DFT results

| compound | symmetry | system | functional | volume [Å³/atom] |
|---|---|---|---|---|
| CaCdAsH | #186 | +1% uniaxial strain along [11-20] | r2SCAN+D3(BJ) | 19.9 |
| Mo₃WO₁₂ | #1 | +3% biaxial strain in the (001) plane | HISS+SOC | 13.5 |
| Ge2BiSbSe6 | R3 | - | LDA | 25.4 |
| TaPt₈ | #139 | +1.6% uniaxial strain along [100] | vdW-DF2 | 17.4 |
| InSbS₃ | #12 | - | LDA | 23.2 |
| Ga2AlAs3 | P3m1 | - | LDA | 22.3 |
| B2 AlCo | #221 | - | PET-OMat-S (machine-learned potential) | 11.6 |
| ZrNbGaC | #186 | - | HSEsol+SOC | 15.1 |